{"compound": "HCl on the clean diamond(100)-(2×1) surface with symmetric dimers", "system": "0.99 intact molecules per nm²", "method": "HSE06-D3//r2SCAN+rVV10", "remark": "the same calculation in r2SCAN+rVV10 missed its lab check; at best metastable, as a reacted form is lower in r2SCAN+rVV10", "E_slab+ads − E_slab − E_ads,free [eV]": -0.22}
{"compound": "amorphous In-Ga-Zn-O (In:Ga:Zn = 10:1:1)", "system": "O atom (neighbours Zn at 1.99 Å (which has 5 O), In at 2.00 Å (5 O), In at 2.05 Å (5 O)), defect-free, melt-quenched sample 2", "method": "LAK ΔSCF on r2SCAN geometries", "remark": "not checked against measurements; a learned potential made the glass", "O 1s core-level binding energy shift relative to the O average in the defect-free film [eV]": -0.22}